Calculated properties

Q: What does r²SCAN give for MgHf (P4/nmm, no. 129)?
A: The size of the Hf NMR quadrupolar coupling CQ is 208 MHz and the Hf NQR frequency ν_NQR (highest line) is 44.6 MHz.

Task: estimate the r2SCAN+U result for NaCoRhF₆ (P312, no. 149).
Answer: size of the Co NMR quadrupolar coupling CQ 98.8 MHz, Co NQR frequency ν_NQR (highest line) 21.2 MHz, Vzz(Rh) -2.97 ×10²¹ V/m², asymmetry parameter η of the Rh EFG tensor 0.00, Vzz(F) 12.7 ×10²¹ V/m² and asymmetry parameter η of the F EFG tensor 0.71

Q: What does r²SCAN give for LaTiTeO₆ (P312, no. 149)?
A: The size of the Ti NMR quadrupolar coupling CQ is 5.95 MHz, the Ti NQR frequency ν_NQR (highest line) is 1.28 MHz, the Vzz(Te) is 1.17 ×10²¹ V/m², the asymmetry parameter η of the Te EFG tensor is 0.00, the Vzz(O) is 8.24 ×10²¹ V/m² and the asymmetry parameter η of the O EFG tensor is 0.25.

Task: estimate the r²SCAN result for Sc₂SbS (Pnma, no. 62).
Answer: size of the S NMR quadrupolar coupling CQ 1.77 MHz and S NQR frequency ν_NQR (highest line) 0.994 MHz